At the PBE level, Pt₅InSi [P4/mmm] shows an enthalpy of formation of -0.5 eV atom⁻¹. According to MACE-MPA-0+D3(BJ) (machine-learned potential), Ta₂O₅ [C2/m] (started as C2/m) has an enthalpy of formation of -3.0 eV atom⁻¹. When Ta2O5 (phase not stated) is measured, the formation enthalpy is -2100 kJ/mol, or -3.1 eV/atom (298 K). At the LDA level, V₂CoNiSi₂ [R3m] (remark: doubtful: it includes the strain energy of another functional's geometry) shows an enthalpy of formation of -0.5 eV atom⁻¹. At the MACE-MPA-0 (machine-learned potential) level, a 2D sheet of SnMoS₂Se₂ shows an enthalpy of formation of -0.3 eV atom⁻¹. At the PET-OMat-S (machine-learned potential) level, Cd₄CBr₄ [I4/mmm] shows an enthalpy of formation of -0.2 eV atom⁻¹. At the PBEsol level, InGa₂Sb₃ [P6₃mc] shows an enthalpy of formation of -0.1 eV atom⁻¹. At the PBE+D3(BJ) level, TaWSSe₃ [P3m1] shows an enthalpy of formation of -0.8 eV atom⁻¹. According to PBE, Hf₂Nb₂CrC₅ [R3m] (remark: doubtful: it includes the strain energy of another functional's geometry) has an enthalpy of formation of -0.6 eV atom⁻¹.